Simulation summary

| Formula | System | Functional | Reverse activation barrier from the separately adsorbed products [eV] | Energy of the transition state relative to the gas-phase reactant [eV] | Energy of the transition state less that on the clean surface, both relative to the gas [eV] |
|---|---|---|---|---|---|
| decomposition of surface-bound HCOOH to surface-bound CHOH and O on Ir(111) with 3.9 coadsorbed CO per nm² | 1.03 nm² cell | RPBE//rev-vdW-DF2 | 0.78 | 1.49 | 0.39 |